Simulation summary

ωB97M-V//r2SCAN+rVV10 run on otherwise clean GaN(10-10), reaction Al(CH3)3(g) + NH2* → NH(Al(CH3)2)* + CH4(g) (exchange with a surface group; the two bonds swap partners) at a surface Ga atom, a neighbouring N bears H, 1.32 nm² cell (remark: not checked against measurements) finished: barrier height referenced to the adsorbed state = 1.94 eV, ETS relative to separated reactants = -0.36 eV, Eb,rev referenced to the adsorbed products = 1.63 eV
ωB97M-V//PBE0-D3(BJ) run on gas-phase reaction AlH2(iPr-amd) → AlH2(CH3CH(CH3)NC(CH3)NCHCH3) + CH3, iPr-amd: N,N'-diisopropylacetamidinate (remark: not checked against measurements; a structure keeps a stray imaginary mode) finished: 298 K enthalpy of reaction = 325.8 kJ/mol
rev-vdW-DF2 run on cyclo[C(CH₂CH₂)CHCHCHCH]_ads → cyclo[C(CHCH₂)CHCHCHCH]_ads + H_ads at the molybdenum (110) surface finished: dTS(C-H), breaking bond = 1.43 angstrom, abs(ν_imag) at the TS, rigid slab = 843 cm^-1, q_Bader(ads) at the TS = -1.54 e, E_ZPE(TS) − E_ZPE(IS) = -0.16 eV
r2SCAN run on amorphous InGaZnO4, O atom (bonded to 1 Ga and 3 Zn; 3.73 Å from the defect) at interstitial H (charge +1; as a hydroxyl; nearest metals Zn at 2.3 Å, Zn at 2.4 Å, Zn at 2.5 Å, In at 2.5 Å and In at 2.7 Å) (remark: not checked against measurements; a learned potential made the glass; without the cell's charged background, about 0.2 eV higher per unit of positive charge; with the core hole its sign may differ) finished: initial-state O 1s core-level binding energy shift relative to the O average in the defect-free film = 0.35 eV, initial-state ΔBE(O 1s) vs. the same atom without the defect = 0.40 eV
r2SCAN-D4//PBE0-D3(BJ) run on gas-phase reaction Cu(dmap)2 + NH3 → Cu(NH2)(dmap) + Hdmap, dmap: 1-dimethylamino-2-propoxo (remark: not checked against measurements) finished: molar enthalpy of reaction, Δ_rH_m, at 298 K = 104.5 kJ/mol
transition-state theory on rev-vdW-DF2//r2SCAN+rVV10 run on bare W(110) surface, reaction Hf(NMe2)4 → Hf(NMe2)3* + NMe2* (Hf(NMe2)4 = tetrakis(dimethylamido)hafnium) at a full inhibitor layer of methoxytrimethylsilane (bound by SiMe3(OMe) → SiC4H11O* + ½ H2; 2.7 per nm²), supercell area 1.48 nm², p_gas = 10 Pa (remark: not checked against measurements; the inhibitors move aside, over an unknown barrier; the product can fall back, so it assumes a further step that takes 1 s; with estimated vibrations) finished: log10(net TOF / s⁻¹) at 150 °C, without competing reactions = -28.9, log10(net TOF / s⁻¹) at 250 °C, without competing reactions = -24.7, log10(net TOF / s⁻¹) at 350 °C, without competing reactions = -22.9
ωB97X-D3(BJ) run on gaseous SiHMe2⁻, singlet, anion of: hydridodimethylsilicon finished: Hirshfeld charge q(Si) = -0.27 e, Hirshfeld charge of the lone H atom attached to the central Si atom = -0.16 e, Hirshfeld charge on each CH3 ligand = -0.29 e
DD-PBE0 on HSE06 geometries run on Si2N2O in Cmc21, F on O's site next to a vacancy of N, charge -1, spin 1/2, about C1 symmetry, nucleus: F with 1 Si at 1.68 Å, part of the defect, 1.68 Å from the atom with the most spin finished: a_iso(¹⁹F) = 99.8 MHz, anisotropic ¹⁹F hyperfine constant b (A∥ = a + 2b) = 24.1 MHz, Voronoi spin population of the atom = 0.018 electrons
r2SCAN+rVV10 run on clean m-HfO₂(1̄11), Cl atom (bonded to Hf of the surface) of the adsorbed product of the step HfCl4 → HfCl3* + Cl*, adsorption density 0.76 nm⁻² (remark: the product may have lower forms) finished: bond length between adsorbate Cl and surface Hf = 2.42 angstrom, z coordinate relative to the highest non-hydrogen atom of the slab without adsorbate = 1.6 angstrom
r2SCAN+rVV10 run on 4H-SiC(0001) with single-bilayer steps and hydrogen passivation everywhere but the reaction site, reaction C3H8(g) → CH(CH3)2* + H* (dissociative adsorption; CH(CH3)2 goes to the Si atom and H to the C atom) at an atom of a step's edge and the lower terrace's nearest (bare C and bare Si), cell cross-section 2.62 nm² parallel to the surface finished: ZPE correction to the activation barrier, relative to the adsorbed state = -0.17 eV, zero-point energy correction to the transition-state energy relative to the separated reactants = -0.18 eV, zero-point vibrational energy (ZPVE) correction to the adsorption energy of the reactant before it reacts = -0.01 eV, ΔE_ZPE of the product state, referenced to the separated reactants = -0.01 eV
DD-PBE0 on HSE06 geometries run on low quartz (silicon(IV) oxide), complex of substitutional As on the Si site and substitutional Ge on the Si site, charge 0, spin 1/2, about C1 symmetry, nucleus: As with 4 O at 1.73 to 1.86 Å, part of the defect and with the most spin (remark: this charge is never the stable one; the isotropic part lacks core polarization) finished: Fermi contact hyperfine constant of ⁷⁵As = 3972 MHz, ⁷⁵As dipolar hyperfine coupling A_dip (A∥ = A_iso + 2A_dip) = 91.0 MHz
HSE06 on r2SCAN+rVV10 geometries run on zirconium-doped tetragonal HfO₂ (P42/nmc) at 50% cation substitution, dopants stacked in consecutive adjacent cation planes normal to the polar structure's c axis, no external stress, supercell composition Hf₁₆Zr₁₆O₆₄ finished: theoretical energy band gap (counting any defect levels) = 5.94 eV
HSE06 run on romarchite (tin(II) oxide), Ta interstitial (remark: a lower state may be missing; a charge may not be stable; this method missed its lab check) finished: highest stable defect charge state = 3 e
HSE06 run on cubic yttrium sesquioxide, Zn interstitial, atoms exchanged with reservoirs of the pure elements (remark: a lower state may be missing; not checked against measurements) finished: ΔHf (EF = E_VBM + Eg/2) = 1.77 eV, q minimizing the formation energy E_f(q) at EF = Eg/2 above the VBM = 2 e, formation energy at the VBM for charge state +2 = -3.89 eV, formation energy at the VBM for charge state 0 = 4.79 eV, formation energy at the VBM for charge state -1 = 9.72 eV
r2SCAN run on amorphous mixed oxide of indium, gallium and zinc in the atomic proportions 1:4:1, Zn atom (bonded to 5 O; to 4 O without the defect; 3.78 Å from the defect) at interstitial H (charge -1; as a hydroxyl; nearest metals Ga at 2.4 Å, Zn at 2.5 Å, Zn at 2.5 Å, Ga at 2.8 Å and In at 3.0 Å) (remark: not checked against measurements; a learned potential made the glass; it may ionize in a larger cell; metals trap two of the electrons, and in HSE06 such forms are almost never as stable as charge +1; without the cell's charged background, about 0.2 eV higher per unit of positive charge; with the core hole its sign may differ) finished: initial-state Zn 1s core-level binding energy shift relative to the Zn average in the defect-free film = 0.08 eV, initial-state ΔBE(Zn 1s) vs. the same atom without the defect = 0.14 eV
r2SCAN run on orthorhombic Lu₂NiSn₆ in Cmmm, at the r2SCAN equilibrium geometry, lattice constants ordered a < c < b finished: ρλ along the a axis at constant λ = 13.2 ×10⁻¹⁶ Ω m², ρλ along the b axis at constant λ = 41.0 ×10⁻¹⁶ Ω m², (ρ₀λ)_c, constant mean free path = 16.5 ×10⁻¹⁶ Ω m², ρ·λ (constant-MFP model, with ρ taken as 3/Tr σ) = 18.7 ×10⁻¹⁶ Ω m²